Calculated properties

SnV₇ [I4/mmm]
functional: HSE
bulk modulus: 196 GPa

Pt₂TiZrSi₂ [P-4m2]
functional: r²SCAN
bulk modulus: 173 GPa

NiUBa₂O₆ [Fm-3m]
functional: MACE-MPA-0 (machine-learned potential)
bulk modulus: 108 GPa

Sn₃MnSr [Pm-3m], on the lattice of SrMnGa3
functional: GGA-PBEsol
bulk modulus: 155 GPa

Bi₃AsS₃ [P2₁/m]
functional: GGA-PBEsol
bulk modulus: 46 GPa

CdPt₄U [F-43m]
functional: GGA-PBEsol
remark: not the ground state
bulk modulus: 199 GPa

MgHg5S3Te3 [P3m1]
functional: r²SCAN
bulk modulus: 46 GPa

NiRu₆Fe₂Sc₃ [R-3m]
functional: PET-OMat-S (machine-learned potential)
bulk modulus: 174 GPa